Computed values

When TlAg3MnSe4 (P-43m, no. 215) is calculated with r²SCAN+rVV10, the σ_abs/V for a small spherical nanoparticle in water at λ = 400–700 nm is 10 μm²/μm³ and the σ_abs/V for a small spherical nanoparticle in water at λ = 700–1350 nm is 8.9 μm²/μm³. When Sr2Ag7Al3 (P2/m, no. 10) is calculated with r2SCAN, the σ_abs/V for a small spherical nanoparticle in water at λ = 400–700 nm is 30 μm²/μm³ and the σ_abs/V for a small spherical nanoparticle in water at λ = 700–1350 nm is 3.9 μm²/μm³.